Relaxed structures from a DFT study of Ta on Si's site at the 30° Shockley partial in Si (Fd-3m)

They can include metastable forms and reference structures, such as a clean host or a free molecule. Learned potentials proposed many of the starting structures, and made any amorphous part.

The defect in the dipole's cell (Si575Ta, charge +1), relaxed in r2SCAN:
576
Lattice="20.5541 -18.8822 0.9265 19.5229 18.8822 -0.7957 0 0 15.3992" pbc="T T T"
Si 11.992 9.029 -0.321
Si 27.571 9.816 -0.26
Si 16.501 5.889 -0.151
Si 25.386 6.667 -0.161
Si 25.365 9.017 -0.179
Si 14.227 9.826 -0.216
Si 14.245 12.201 -0.212
Si 16.553 3.533 -0.081
Si 23.23 3.53 -0.053
Si 23.175 5.882 -0.115
Si 18.726 6.669 -0.12
Si 18.706 9.025 -0.142
Si 20.93 9.806 -0.133
Si 20.938 12.163 -0.112
Si 23.158 12.947 -0.134
Si 16.491 12.964 -0.133
Si 16.541 15.325 -0.074
Si 23.191 15.303 -0.073
Si 21.022 2.74 -0.037
Si 18.786 16.109 -0.036
Si 12.381 -0.411 0.142
Si 18.919 -0.397 0.087
Si 14.554 0.389 0.072
Si 21.126 0.387 0.074
Si 12.423 -2.779 0.267
Si 25.75 -2.759 0.276
Si 28.088 -6.671 0.412
Si 10.289 -6.035 0.437
Si 10.284 -3.727 0.436
Si 30.324 -5.855 0.513
Si 30.336 -3.469 0.473
Si 8.05 -6.732 0.555
Si 5.876 -2.776 0.668
Si 32.595 -2.7 0.805
Si 5.951 -0.395 0.84
Si 3.787 0.407 0.925
Si 39.501 -0.401 1.025
Si 37.292 0.401 1.048
Si 32.783 -0.346 1.195
Si 4.064 2.761 1.154
Si 6.332 3.526 1.24
Si 6.377 5.89 1.317
Si 33.113 3.622 1.426
Si 33.137 5.957 1.484
Si 8.626 6.642 1.519
Si 10.877 9.832 1.581
Si 9.184 -0.625 1.716
Si 10.952 2.693 1.681
Si 30.91 2.891 1.698
Si 13.138 5.879 1.68
Si 28.687 6.752 1.655
Si 15.355 9.036 1.723
Si 28.685 9.082 1.654
Si 13.176 3.516 1.764
Si 26.542 3.551 1.819
Si 19.844 5.882 1.816
Si 26.503 5.904 1.76
Si 15.368 6.672 1.755
Si 22.061 6.664 1.811
Si 22.038 9.017 1.79
Si 17.588 9.812 1.777
Si 24.254 9.798 1.756
Si 24.253 12.147 1.775
Si 17.603 12.173 1.794
Si 19.834 12.953 1.819
Si 17.682 2.746 1.869
Si 24.347 2.746 1.877
Si 19.9 3.528 1.878
Si 19.881 15.311 1.881
Si 22.108 16.104 1.873
Si 15.601 -0.397 2.046
Si 22.258 -0.404 2.002
Si 28.816 -0.388 1.987
Si 11.246 0.366 2.039
Si 17.808 0.394 2.011
Si 24.454 0.393 1.985
Si 17.952 -16.12 2.077
Si 20.182 -15.324 2.064
Si 20.238 -12.966 2.145
Si 20.176 -3.537 2.12
Si 15.728 -2.751 2.132
Si 22.392 -2.756 2.131
Si 15.826 -12.152 2.201
Si 22.469 -12.183 2.164
Si 15.825 -9.804 2.23
Si 22.485 -9.823 2.197
Si 18.04 -9.024 2.192
Si 24.718 -9.046 2.246
Si 18.016 -6.672 2.182
Si 24.707 -6.685 2.228
Si 13.573 -5.9 2.245
Si 20.233 -5.891 2.174
Si 13.529 -3.548 2.194
Si 26.9 -3.537 2.237
Si 26.938 -5.9 2.308
Si 9.168 -2.885 2.327
Si 29.122 -2.716 2.315
Si 30.877 0.618 2.255
Si 29.201 -9.858 2.404
Si 11.389 -9.054 2.356
Si 11.377 -6.718 2.375
Si 31.453 -6.669 2.466
Si 6.943 -5.96 2.501
Si 6.96 -3.621 2.543
Si 33.698 -5.903 2.643
Si 33.745 -3.539 2.705
Si 7.25 0.361 2.694
Si 36.01 -2.772 2.794
Si 2.707 -0.408 2.834
Si 0.514 0.398 2.868
Si 36.277 -0.415 2.992
Si 34.113 0.394 3.042
Si 7.476 2.702 3.149
Si 34.202 2.768 3.29
Si 32.031 6.726 3.428
Si 9.747 3.429 3.536
Si 9.753 5.82 3.478
Si 11.994 9.024 3.532
Si 29.79 3.728 3.582
Si 29.792 6.035 3.57
Si 11.989 6.644 3.579
Si 14.233 9.809 3.64
Si 27.577 9.826 3.604
Si 14.322 2.738 3.732
Si 27.657 2.768 3.736
Si 16.495 5.89 3.701
Si 23.18 5.885 3.738
Si 18.723 6.668 3.733
Si 25.389 6.68 3.689
Si 18.705 9.026 3.709
Si 25.367 9.029 3.675
Si 20.93 9.808 3.718
Si 14.257 12.175 3.651
Si 20.941 12.166 3.737
Si 23.166 12.948 3.716
Si 16.497 12.951 3.725
Si 21.026 2.743 3.815
Si 16.548 3.531 3.773
Si 23.232 3.532 3.797
Si 16.553 15.31 3.79
Si 23.209 15.306 3.774
Si 18.791 16.104 3.822
Si 18.954 -0.395 3.933
Si 25.522 -0.404 3.944
Si 21.156 0.39 3.922
Si 27.69 0.401 3.878
Si 21.273 -16.119 3.979
Si 16.885 -15.311 4.03
Si 23.516 -15.326 4.012
Si 19.057 -2.749 4.035
Si 12.229 -0.426 4.049
Si 14.444 0.388 3.954
Si 16.921 -12.955 4.105
Si 23.576 -12.966 4.091
Si 19.14 -12.171 4.079
Si 19.147 -9.815 4.113
Si 21.371 -9.035 4.119
Si 21.35 -6.679 4.107
Si 16.905 -5.889 4.108
Si 23.575 -5.902 4.137
Si 16.849 -3.537 4.057
Si 23.523 -3.546 4.077
Si 12.416 -2.772 4.125
Si 25.742 -2.752 4.121
Si 25.818 -12.193 4.159
Si 12.511 -9.826 4.249
Si 25.844 -9.825 4.184
Si 14.717 -9.024 4.165
Si 14.694 -6.675 4.158
Si 28.084 -9.047 4.301
Si 28.093 -6.668 4.256
Si 10.244 -5.909 4.297
Si 10.225 -3.549 4.301
Si 30.347 -3.46 4.292
Si 8.043 -6.715 4.417
Si 30.331 -5.849 4.35
Si 5.915 -2.8 4.513
Si 32.635 -2.742 4.627
Si 6.121 -0.435 4.631
Si 3.909 0.387 4.732
Si 30.942 0.61 4.717
Si 33.001 -0.408 4.942
Si 39.512 -0.41 4.919
Si 37.332 0.399 4.959
Si 4.079 2.751 4.994
Si 6.343 3.515 5.073
Si 33.142 3.619 5.241
Si 6.385 5.883 5.158
Si 33.148 5.955 5.32
Si 30.949 2.859 5.391
Si 8.631 6.64 5.364
Si 10.875 9.837 5.429
Si 10.923 2.679 5.546
Si 13.128 5.868 5.536
Si 28.697 6.73 5.527
Si 28.691 9.065 5.518
Si 13.16 3.501 5.619
Si 26.503 5.902 5.609
Si 15.361 6.664 5.611
Si 15.353 9.029 5.583
Si 22.037 9.017 5.643
Si 17.588 9.807 5.631
Si 24.253 9.795 5.611
Si 24.248 12.144 5.633
Si 29.003 -0.363 5.711
Si 17.689 2.748 5.718
Si 24.347 2.744 5.729
Si 19.907 3.529 5.73
Si 26.54 3.551 5.651
Si 19.847 5.884 5.667
Si 22.064 6.664 5.662
Si 17.607 12.166 5.651
Si 19.838 12.952 5.671
Si 19.889 15.309 5.734
Si 22.118 16.105 5.719
Si 17.833 0.396 5.839
Si 17.966 -16.116 5.932
Si 20.19 -15.317 5.921
Si 15.636 -0.398 5.855
Si 22.252 -0.404 5.876
Si 24.449 0.391 5.863
Si 20.24 -12.96 5.996
Si 22.469 -12.175 6.016
Si 15.833 -12.15 6.044
Si 22.489 -9.816 6.047
Si 18.042 -9.023 6.043
Si 18.015 -6.671 6.035
Si 20.232 -5.891 6.026
Si 13.535 -3.553 6.043
Si 20.176 -3.537 5.972
Si 15.733 -2.752 5.974
Si 22.392 -2.756 5.982
Si 11.089 0.348 5.989
Si 15.827 -9.802 6.078
Si 24.722 -9.037 6.096
Si 24.716 -6.674 6.075
Si 13.578 -5.905 6.087
Si 26.921 -3.518 6.072
Si 29.157 -2.697 6.141
Si 11.39 -9.061 6.178
Si 11.38 -6.726 6.175
Si 26.951 -5.886 6.151
Si 29.202 -9.859 6.252
Si 31.448 -6.663 6.314
Si 9.141 -2.874 6.307
Si 6.936 -5.963 6.367
Si 6.941 -3.625 6.429
Si 33.699 -5.916 6.496
Si 33.751 -3.556 6.554
Si 36.008 -2.774 6.649
Si 2.768 -0.407 6.649
Si 7.084 0.391 6.646
Si 0.574 0.397 6.706
Si 36.225 -0.411 6.867
Si 34.05 0.425 6.892
Si 9.137 -0.621 6.959
Si 7.445 2.72 7.019
Si 34.19 2.78 7.132
Si 9.745 5.827 7.332
Si 32.04 6.724 7.268
Si 9.731 3.439 7.392
Si 29.85 3.56 7.383
Si 29.843 5.915 7.402
Si 11.984 6.648 7.43
Si 11.992 9.029 7.382
Si 25.392 6.664 7.543
Si 25.367 9.015 7.529
Si 14.229 9.817 7.496
Si 27.576 9.806 7.458
Si 14.251 12.187 7.515
Si 27.864 0.427 7.645
Si 14.332 2.736 7.578
Si 27.671 2.767 7.562
Si 16.552 3.534 7.621
Si 16.499 5.891 7.552
Si 23.18 5.88 7.592
Si 18.725 6.67 7.583
Si 18.705 9.026 7.562
Si 20.929 9.807 7.57
Si 20.936 12.164 7.593
Si 23.156 12.948 7.57
Si 16.496 12.955 7.577
Si 16.551 15.314 7.647
Si 23.189 15.304 7.631
Si 21.03 2.74 7.671
Si 23.242 3.528 7.652
Si 18.794 16.107 7.674
Si 21.288 -16.118 7.828
Si 12.378 -0.412 7.843
Si 18.927 -0.396 7.796
Si 25.654 -0.403 7.757
Si 14.551 0.389 7.773
Si 21.138 0.387 7.784
Si 16.883 -15.312 7.88
Si 23.529 -15.327 7.855
Si 23.582 -12.967 7.935
Si 19.14 -12.171 7.93
Si 16.843 -3.535 7.909
Si 23.535 -3.539 7.921
Si 19.053 -2.75 7.886
Si 16.92 -12.956 7.953
Si 25.824 -12.197 8.004
Si 19.15 -9.814 7.962
Si 25.846 -9.828 8.031
Si 14.713 -9.028 8.014
Si 21.374 -9.032 7.969
Si 14.685 -6.679 8.01
Si 21.357 -6.675 7.955
Si 16.897 -5.889 7.959
Si 23.584 -5.896 7.984
Si 12.422 -2.779 7.968
Si 25.763 -2.754 7.961
Si 12.499 -9.813 8.095
Si 28.085 -9.047 8.149
Si 28.092 -6.666 8.103
Si 10.288 -6.035 8.139
Si 10.282 -3.726 8.137
Si 30.339 -3.448 8.138
Si 30.328 -5.842 8.203
Si 8.052 -6.738 8.268
Si 5.873 -2.774 8.372
Si 32.63 -2.767 8.475
Si 5.946 -0.393 8.546
Si 3.78 0.407 8.633
Si 33.02 -0.446 8.791
Si 39.538 -0.407 8.756
Si 37.344 0.398 8.803
Si 4.061 2.761 8.857
Si 6.331 3.527 8.94
Si 6.376 5.891 9.018
Si 33.157 3.607 9.107
Si 33.15 5.947 9.164
Si 8.625 6.644 9.218
Si 30.965 2.829 9.305
Si 28.727 6.675 9.349
Si 10.874 9.84 9.279
Si 9.182 -0.624 9.415
Si 10.949 2.693 9.38
Si 13.136 5.88 9.381
Si 15.354 9.035 9.434
Si 28.704 9.031 9.36
Si 13.174 3.516 9.464
Si 26.577 3.535 9.499
Si 19.844 5.882 9.517
Si 26.521 5.89 9.463
Si 15.366 6.672 9.46
Si 22.061 6.664 9.511
Si 22.038 9.017 9.492
Si 17.586 9.813 9.483
Si 24.254 9.797 9.458
Si 24.253 12.147 9.477
Si 17.601 12.173 9.506
Si 19.832 12.954 9.525
Si 28.898 -0.403 9.631
Si 31.074 0.506 9.557
Si 17.682 2.745 9.569
Si 24.372 2.738 9.583
Si 19.9 3.527 9.579
Si 19.88 15.311 9.592
Si 22.107 16.105 9.579
Si 15.598 -0.4 9.746
Si 22.299 -0.404 9.705
Si 11.243 0.367 9.738
Si 17.805 0.392 9.712
Si 24.52 0.387 9.673
Si 17.966 -16.116 9.782
Si 20.192 -15.32 9.768
Si 20.243 -12.963 9.845
Si 20.183 -3.534 9.819
Si 15.726 -2.753 9.831
Si 22.405 -2.757 9.828
Si 15.836 -12.154 9.896
Si 22.472 -12.18 9.864
Si 15.827 -9.805 9.927
Si 22.489 -9.82 9.896
Si 18.043 -9.023 9.891
Si 24.722 -9.044 9.945
Si 18.019 -6.671 9.881
Si 24.711 -6.681 9.924
Si 13.572 -5.905 9.944
Si 20.238 -5.889 9.873
Si 13.527 -3.552 9.894
Si 26.91 -3.537 9.92
Si 26.945 -5.901 10.003
Si 9.167 -2.884 10.028
Si 29.141 -2.733 10.014
Si 29.2 -9.855 10.104
Si 11.393 -9.065 10.05
Si 11.376 -6.726 10.073
Si 31.446 -6.659 10.166
Si 6.942 -5.958 10.204
Si 6.959 -3.619 10.246
Si 33.688 -5.886 10.359
Si 33.718 -3.515 10.44
Si 7.251 0.364 10.394
Si 35.994 -2.766 10.5
Si 2.708 -0.408 10.552
Si 0.516 0.397 10.6
Si 36.24 -0.408 10.717
Si 34.054 0.381 10.798
Si 7.476 2.704 10.849
Si 34.205 2.759 10.991
Si 32.062 6.71 11.121
Si 9.747 3.431 11.236
Si 9.752 5.822 11.177
Si 11.991 9.03 11.232
Si 29.862 3.625 11.273
Si 29.84 5.976 11.295
Si 11.987 6.648 11.278
Si 14.226 9.821 11.346
Si 27.584 9.808 11.293
Si 14.319 2.736 11.43
Si 16.494 5.886 11.401
Si 23.185 5.881 11.434
Si 18.721 6.667 11.432
Si 25.396 6.67 11.387
Si 18.704 9.025 11.41
Si 25.371 9.021 11.372
Si 20.929 9.808 11.417
Si 14.244 12.193 11.364
Si 20.942 12.165 11.439
Si 23.165 12.949 11.416
Si 16.486 12.963 11.43
Si 21.031 2.741 11.512
Si 27.668 2.757 11.453
Si 16.545 3.528 11.471
Si 23.241 3.527 11.493
Si 16.532 15.324 11.501
Si 23.211 15.307 11.475
Si 18.775 16.107 11.527
Si 18.959 -0.397 11.626
Si 21.166 0.388 11.612
Si 27.734 0.377 11.564
Si 21.272 -16.118 11.687
Si 16.885 -15.309 11.732
Si 23.515 -15.325 11.716
Si 19.059 -2.751 11.732
Si 12.227 -0.429 11.747
Si 25.546 -0.44 11.666
Si 14.44 0.386 11.652
Si 16.923 -12.953 11.805
Si 23.574 -12.966 11.792
Si 19.142 -12.169 11.779
Si 19.149 -9.812 11.812
Si 21.374 -9.033 11.818
Si 21.354 -6.675 11.806
Si 16.904 -5.893 11.806
Si 23.583 -5.902 11.837
Si 16.849 -3.54 11.755
Si 23.53 -3.545 11.777
Si 12.416 -2.774 11.824
Si 25.768 -2.783 11.828
Ta 30.201 1.053 11.839
Si 25.817 -12.193 11.86
Si 12.508 -9.835 11.945
Si 25.842 -9.826 11.884
Si 14.718 -9.032 11.863
Si 14.693 -6.681 11.856
Si 28.08 -9.049 12.002
Si 28.086 -6.67 11.958
Si 10.245 -5.914 11.994
Si 10.225 -3.553 11.999
Si 30.336 -3.466 12.007
Si 8.047 -6.726 12.11
Si 30.316 -5.85 12.053
Si 5.915 -2.795 12.212
Si 32.558 -2.608 12.311
Si 6.127 -0.432 12.333
Si 3.918 0.389 12.437
Si 32.517 -0.185 12.507
Si 39.468 -0.407 12.639
Si 37.269 0.399 12.692
Si 4.081 2.752 12.696
Si 6.345 3.516 12.774
Si 33.166 3.661 12.943
Si 6.385 5.885 12.859
Si 33.162 5.986 13.035
Si 8.631 6.643 13.064
Si 10.873 9.841 13.129
Si 10.923 2.679 13.245
Si 13.127 5.869 13.234
Si 28.703 6.704 13.232
Si 28.696 9.049 13.204
Si 31.025 2.857 13.317
Si 13.159 3.501 13.318
Si 26.504 5.892 13.308
Si 15.36 6.664 13.309
Si 15.353 9.028 13.279
Si 22.038 9.016 13.338
Si 17.586 9.809 13.329
Si 24.253 9.795 13.305
Si 24.25 12.144 13.328
Si 17.605 12.169 13.348
Si 17.687 2.745 13.413
Si 24.349 2.743 13.428
Si 19.903 3.528 13.424
Si 26.551 3.537 13.379
Si 19.846 5.882 13.362
Si 22.063 6.663 13.356
Si 19.836 12.953 13.369
Si 19.887 15.311 13.43
Si 22.116 16.105 13.416
Si 15.633 -0.4 13.55
Si 17.831 0.393 13.53
Si 17.948 -16.117 13.641
Si 20.178 -15.319 13.625
Si 22.254 -0.407 13.564
Si 29.124 -0.351 13.64
Si 24.455 0.393 13.572
Si 20.235 -12.962 13.699
Si 22.465 -12.176 13.717
Si 15.847 -12.136 13.748
Si 22.487 -9.816 13.748
Si 18.047 -9.017 13.743
Si 18.018 -6.667 13.735
Si 20.235 -5.889 13.725
Si 13.534 -3.555 13.741
Si 20.177 -3.536 13.671
Si 15.732 -2.754 13.672
Si 22.396 -2.758 13.682
Si 11.092 0.348 13.688
Si 15.832 -9.792 13.781
Si 24.721 -9.039 13.798
Si 24.715 -6.675 13.779
Si 13.578 -5.908 13.786
Si 26.926 -3.52 13.797
Si 11.392 -9.068 13.877
Si 11.38 -6.73 13.873
Si 26.951 -5.889 13.858
Si 29.168 -2.712 13.883
Si 29.201 -9.857 13.952
Si 31.44 -6.657 14.014
Si 9.143 -2.874 14.005
Si 6.936 -5.962 14.056
Si 6.943 -3.624 14.123
Si 33.671 -5.854 14.187
Si 33.69 -3.467 14.241
Si 35.961 -2.743 14.346
Si 2.766 -0.407 14.345
Si 7.092 0.392 14.345
Si 0.57 0.397 14.399
Si 36.024 -0.371 14.551
Si 33.762 0.438 14.555
Si 9.142 -0.622 14.659
Si 7.449 2.721 14.718
Si 34.139 2.771 14.86
Si 9.747 5.828 15.031
Si 32.035 6.735 14.983
Si 9.733 3.44 15.092
Si 29.823 5.966 15.143
Si 11.985 6.649 15.129
Si 29.823 3.629 15.174
Si 14.333 2.736 15.276
Si 27.66 2.762 15.301
Si 27.783 0.409 15.408
Si 21.285 -16.118 15.527
Si 25.592 -0.411 15.488
Si 16.849 -15.321 15.583
Si 23.526 -15.327 15.554
Si 23.58 -12.968 15.635
Si 19.131 -12.176 15.633
Si 16.842 -3.534 15.607
Si 23.526 -3.545 15.627
Si 19.051 -2.749 15.585
Si 16.908 -12.962 15.66
Si 25.823 -12.199 15.704
Si 19.145 -9.818 15.664
Si 25.844 -9.83 15.732
Si 14.713 -9.024 15.717
Si 21.369 -9.036 15.67
Si 14.685 -6.676 15.71
Si 21.352 -6.679 15.657
Si 16.897 -5.887 15.659
Si 23.578 -5.901 15.687
Si 12.499 -9.804 15.801
Si 28.082 -9.05 15.851
